{"compound": "an O vacancy with 2 N in place of 2 O beside it near the interface of amorphous HfO2 on amorphous In2O3", "system": "0.6 Å into the amorphous In2O3 from interface 1", "method": "r²SCAN", "remark": "one site in one model; one charge is only metastable; the glass itself may hold the carrier; the same calculation in HSE06 missed its lab check", "(-1/-2) charge transition level above the VBM of amorphous In2O3 [eV]": 1.96}